Calculations on triclinic Y<sub>2</sub>SiO<sub>7</sub>C (100) (P-1, No. 2) (top layer O, then 2 O, from the bulk band edges) with HSE06 hybrid DFT yield an IP of 8.46 eV.
With HSE06 hybrid DFT, we obtain for monoclinic Mg(ClO<sub>4</sub>)<sub>2</sub>·2H<sub>2</sub>O (20-1) (C2/m, No. 12) (top layer 2 H, then O, from the bulk band edges) an IP of 9.07 eV.
With HSE06 hybrid DFT, we obtain for triclinic VMnBiO<sub>5</sub> (113) (P-1, No. 2) (top layer Bi0.5O (out of VMnBiO5), then a half layer of VMnBiO5, Bi0.5MnVO4 (out of VMnBiO5) and VMnBiO5, from the bulk band edges) an IP of 6.21 eV.
Calculations on the (10-10) surface of wurtzite CuI (P63mc) (ending in CuI over CuI, from the bulk band edges) with r2SCAN+rVV10 yield an IP of 4.82 eV. As measured, CuI (F-43m) has an ionisation energy of 5.2 eV.
Calculations on trigonal ScY<sub>2</sub>N<sub>3</sub> (10-10) (P-3m1, No. 164) (top layer YN, then ScN, from the bulk band edges) with HSE06 hybrid DFT yield an IP of 3.73 eV.
With HSE06 hybrid DFT, we obtain for rhombohedral Zn<sub>5</sub>Se<sub>4</sub>S (11-20) (R3m, No. 160) (top layer Zn<sub>5</sub>Se<sub>4</sub>S, then Zn<sub>5</sub>Se<sub>4</sub>S, from the bulk band edges) an IP of 6.29 eV.
With HSE06 hybrid DFT, we obtain for cubic Sm<sub>3</sub>RbF<sub>10</sub> (111) (Fm-3m, No. 225) (top layer 3 F, then 3 F and RbSm<sub>3</sub>, from the bulk band edges) (remark: 4f levels left out) an IP of 9.81 eV.
With r2SCAN+rVV10, we obtain for chalcopyrite AlInAs<sub>2</sub> (110) (top layer As, then InAl, from the bulk band edges) an IP of 5.38 eV.
With HSE06 hybrid DFT, we obtain for monoclinic CdAg<sub>2</sub>SiTe<sub>2</sub>Se<sub>2</sub> (001) (C2, No. 5) (top layer a half layer of Cd, then Te, from the bulk band edges) an IP of 5.67 eV.
With r2SCAN+rVV10, we obtain for monoclinic Sn<sub>2</sub>OF<sub>2</sub> (100) (C2/m, No. 12) (top layer Sn, then 2 F, from the bulk band edges) an IP of 5.05 eV.
Calculations on orthorhombic TiO(SO<sub>4</sub>)·H<sub>2</sub>O (001) (P2<sub>1</sub>2<sub>1</sub>2<sub>1</sub>, No. 19) (top layer O, then OH, from the bulk band edges) with HSE06 hybrid DFT yield an IP of 8.58 eV.
With HSE06 hybrid DFT, we obtain for orthorhombic CdMgTe<sub>2</sub> (110) (Pmn2<sub>1</sub>, No. 31) (top layer CdMgTe2, then CdMgTe2, from the bulk band edges) an IP of 6.05 eV.
Calculations on triclinic Te<sub>2</sub>O<sub>3</sub>F<sub>2</sub> (1-10) (P-1, No. 2) (top layer O, then O and TeF, from the bulk band edges) with HSE06 hybrid DFT yield an IP of 7.21 eV.
Calculations on the (001) surface of Sr2TmSbO6 (P21/c) (ending in 2 O over TmSb, from the bulk band edges) with r2SCAN meta-GGA (remark: 4f levels left out) yield an IP of 5.93 eV.
Calculations on the (101) surface of In2GeTe (I-42d) (ending in half a plane of Te over In, from the bulk band edges) with r2SCAN+rVV10 yield an IP of 5.14 eV.
With r2SCAN meta-GGA, we obtain for the (101) surface of Ba2Si (Pnma) (ending in BaSi over Ba, from the bulk band edges) an IP of 2.30 eV.
With HSE06 hybrid DFT, we obtain for monoclinic TaMg<sub>2</sub>N<sub>3</sub> (100) (C2/c, No. 15) (top layer MgN, then TaN, from the bulk band edges) an IP of 4.39 eV.
With HSE06 hybrid DFT, we obtain for tetragonal BeLiP (001) (P4/nmm, No. 129) (top layer Li, then P, from the bulk band edges) an IP of 3.38 eV.
Calculations on orthorhombic InYBa<sub>2</sub>Se<sub>5</sub> (100) (Cmc2<sub>1</sub>, No. 36) (top layer a half layer of InYBa2Se5, then InYBa2Se5, from the bulk band edges) with HSE06 hybrid DFT yield an IP of 5.29 eV.
Calculations on rhombohedral ZrCu<sub>3</sub>Cs<sub>2</sub>F<sub>12</sub> (0001) (R-3m, No. 166) (top layer 3 F, then 3 Cu, from the bulk band edges) with r2SCAN meta-GGA yield an IP of 6.37 eV.
With r2SCAN meta-GGA, we obtain for monoclinic RuSrO<sub>3</sub> (100) (C2/m, No. 12) (top layer O, then Sr, from the bulk band edges) an IP of 4.02 eV.
Calculations on tetragonal ZnHgMg<sub>2</sub>S<sub>4</sub> (001) (I-42m, No. 121) (top layer a half layer of HgZn, then 2 S, from the bulk band edges) with r2SCAN meta-GGA yield an IP of 6.55 eV.
Calculations on triclinic C<sub>7</sub>H<sub>7</sub>NO<sub>5</sub>U (01-2) (P-1, No. 2) (top layer H (out of O<sub>2</sub>H<sub>3</sub>), then O<sub>2</sub>H<sub>2</sub> (out of O<sub>2</sub>H<sub>3</sub>) and C, from the bulk band edges) with HSE06 hybrid DFT yield an IP of 7.26 eV.
Calculations on trigonal Mo<sub>3</sub>WSe<sub>4</sub>S<sub>4</sub> (0001) (P3m1, No. 156) (top layer S, then Mo, S and S, from the bulk band edges) with r2SCAN+rVV10 yield an IP of 5.32 eV.
Calculations on orthorhombic AuLaBaTe<sub>3</sub> (010) (Cmcm, No. 63) (top layer Ba, then 2 Te, from the bulk band edges) with r2SCAN+rVV10 yield an IP of 3.11 eV.
Calculations on the (103) surface of KMgP (P4/nmm) (ending in KP over Mg, from the bulk band edges) with r2SCAN meta-GGA yield an IP of 3.35 eV.
Calculations on monoclinic CrSrP<sub>2</sub>O<sub>7</sub> (001) (P2<sub>1</sub>/c, No. 14) (top layer O, then Sr, from the bulk band edges) with HSE06 hybrid DFT yield an IP of 5.45 eV.
With r2SCAN meta-GGA, we obtain for orthorhombic AlLa<sub>3</sub>O<sub>6</sub> (130) (Cmc2<sub>1</sub>, No. 36) (top layer O, then La, from the bulk band edges) an IP of 4.88 eV.
Calculations on trigonal MnCaTeO<sub>6</sub> (0001) (P312, No. 149) (top layer a half layer of Ca, then 3 O, from the bulk band edges) with HSE06 hybrid DFT yield an IP of 6.13 eV.
With r2SCAN meta-GGA, we obtain for the (100) facet of strontianite (SrCO<sub>3</sub>) (Pnma, No. 62) (top layer CO<sub>3</sub>, then 2 Sr, from the bulk band edges) an IP of 6.30 eV.
Calculations on the (011) surface of CaNi2O3(O2) (Pmmn) (ending in O over Ni (out of NiO), O and NiO, from the bulk band edges) with r2SCAN meta-GGA yield an IP of 5.53 eV.
Calculations on trigonal RuCoSrO<sub>6</sub> (11-22) (P312, No. 149) (top layer O, then 2 O, from the bulk band edges) with HSE06 hybrid DFT yield an IP of 7.06 eV.